Computed values

According to DFT (r2SCAN), Co2Ga4Sc3 (C2/m) has a C46 of 1.2 GPa. According to DFT (r2SCAN), AlCoIrY2 (Imm2) has a C11 of 149 GPa, a C12 of 82.4 GPa, a C13 of 86.1 GPa, a C22 of 157 GPa, a C23 of 64.6 GPa and a C33 of 192 GPa. According to DFT (r2SCAN), Al3Ru (Cmcm) has a C44 of 58.2 GPa, a C55 of 96.6 GPa and a C66 of 95.3 GPa. At the DFT (r2SCAN) level, Pd2GeSi (P21/m) shows a C46 of 0.5 GPa. At the DFT (r2SCAN) level, MgO5Te2 (Pbcn) shows a C11 of 115 GPa, a C12 of 30.1 GPa, a C13 of 55.8 GPa, a C22 of 125 GPa, a C23 of 38.7 GPa and a C33 of 99.1 GPa. At the DFT (r2SCAN) level, Ga3Sb3Sc10 (P-62m) shows a C11 of 175 GPa, a C12 of 54.2 GPa, a C13 of 34.1 GPa, a C33 of 134 GPa and a C44 of 55.6 GPa. At the DFT (r2SCAN) level, BaGe3Rh6Si (P-6m2) shows a C11 of 271 GPa, a C12 of 109 GPa, a C13 of 139 GPa, a C33 of 255 GPa and a C44 of 94.3 GPa. At the DFT (r2SCAN) level, P5Y4Zr (I4/mmm) shows a C11 of 187 GPa, a C12 of 77.9 GPa, a C13 of 31.5 GPa, a C33 of 232 GPa, a C44 of 55.4 GPa and a C66 of 99.2 GPa. According to DFT (r2SCAN), Ba3Au2Ga4 (C2/m) has a C46 of -0.3 GPa. According to r²SCAN+rVV10, C10H15N3OS (P-1) has a C24 of -7.6 GPa, a C25 of -1.2 GPa, a C26 of 4.3 GPa, a C34 of -3.8 GPa, a C35 of 2.2 GPa and a C36 of -1.5 GPa. At the DFT (r2SCAN) level, GeO5Sr3 (P-43m) shows a C11 of 117 GPa, a C12 of 76.6 GPa and a C44 of 48.3 GPa. At the DFT (r2SCAN) level, Ti2Nb4C3S3 (C2/c) shows a C44 of 138 GPa, a C55 of 138 GPa, a C66 of 118 GPa, a C15 of -0.4 GPa, a C25 of -1.4 GPa and a C35 of 0.4 GPa. At the DFT (r2SCAN) level, F3Sr (Cmcm) shows a C44 of 20.5 GPa, a C55 of 20.2 GPa and a C66 of 27.8 GPa. At the DFT (r2SCAN) level, CaV2Ru3 (P4/mmm) shows a C11 of 322 GPa, a C12 of 83.9 GPa, a C13 of 90.3 GPa, a C33 of 197 GPa, a C44 of 58.9 GPa and a C66 of 70.7 GPa. According to DFT (r2SCAN), Ga2Ta3Zr (Fmm2) has a C44 of 87.9 GPa, a C55 of 141 GPa and a C66 of 146 GPa. According to DFT (r2SCAN), Ca3In3PtSn2 (P-62m) has a C11 of 103 GPa, a C12 of 32.9 GPa, a C13 of 38.5 GPa, a C33 of 96.6 GPa and a C44 of 46.2 GPa. At the DFT (r2SCAN) level, HfMgS5Sr2 (Cmc21) shows a C11 of 113 GPa, a C12 of 22.9 GPa, a C13 of 24.5 GPa, a C22 of 69.5 GPa, a C23 of 28.5 GPa and a C33 of 49.8 GPa. At the DFT (r2SCAN) level, CFePdSc2 (P4/mmm) shows a C11 of 245 GPa, a C12 of 62.3 GPa, a C13 of 53.3 GPa, a C33 of 321 GPa, a C44 of 42.2 GPa and a C66 of 53.5 GPa. At the r²SCAN+rVV10 level, MgSe2O6F2 (P-3) shows a C11 of 57.7 GPa, a C12 of 3.6 GPa, a C13 of 14.1 GPa, a C33 of 30.8 GPa, a C44 of 13.9 GPa and a C14 of -5.2 GPa. At the r²SCAN+U level, Ca2O6TiW (P-1) shows a C45 of -0.9 GPa, a C46 of -0.1 GPa and a C56 of -9.8 GPa. According to r²SCAN+rVV10, Ca3Pd2Sr (C2/m) has a C46 of -5.6 GPa. According to DFT (r2SCAN), AgAlLaZn2 (Imm2) has a C11 of 131 GPa, a C12 of 31.5 GPa, a C13 of 63.7 GPa, a C22 of 136 GPa, a C23 of 67.8 GPa and a C33 of 98.6 GPa. According to DFT (r2SCAN), Ca2GeIr2 (C2/c) has a C46 of 2.7 GPa. According to DFT (r2SCAN), Mn2Pt4Zn3 (C2/m) has a C44 of 63.5 GPa, a C55 of 54.9 GPa, a C66 of 82.5 GPa, a C15 of 35.0 GPa, a C25 of -6.0 GPa and a C35 of -20.8 GPa. According to r²SCAN+rVV10, NiAsTe4 (P2/m) has a C11 of 41.6 GPa, a C12 of 27.8 GPa, a C13 of 26.6 GPa, a C22 of 77.7 GPa, a C23 of 39.9 GPa and a C33 of 67.2 GPa. At the DFT (r2SCAN) level, C4Sc5Ti (C2/m) shows a C44 of 65.2 GPa, a C55 of 74.4 GPa, a C66 of 95.5 GPa, a C15 of -1.7 GPa, a C25 of -2.9 GPa and a C35 of 3.6 GPa. According to r²SCAN+rVV10, AgCaSe2TeY (Cmcm) (remark: elastically unstable) has a C44 of -3.0 GPa, a C55 of 22.6 GPa and a C66 of 26.9 GPa. According to DFT (r2SCAN), BaLa2Au6 (P6/mmm) has a C11 of 123 GPa, a C12 of 105 GPa, a C13 of 44.8 GPa, a C33 of 74.5 GPa and a C44 of 17.1 GPa. According to DFT (r2SCAN), MnNi5P (P4/mmm) has a C11 of 282 GPa, a C12 of 163 GPa, a C13 of 142 GPa, a C33 of 284 GPa, a C44 of 101 GPa and a C66 of 119 GPa. At the DFT (r2SCAN) level, GaGe2Ir (Cmcm) shows a C11 of 218 GPa, a C12 of 101 GPa, a C13 of 116 GPa, a C22 of 294 GPa, a C23 of 59.3 GPa and a C33 of 204 GPa. At the r²SCAN+U+rVV10 level, Na2Ni(C5O5)2·6H2O (P-1) shows a C45 of 2.9 GPa, a C46 of 1.3 GPa and a C56 of -1.0 GPa. According to DFT (r2SCAN), AuBa8Ni2 (C2/m) has a C44 of 8.6 GPa, a C55 of 4.8 GPa, a C66 of 8.9 GPa, a C15 of -3.6 GPa, a C25 of 1.3 GPa and a C35 of -0.4 GPa.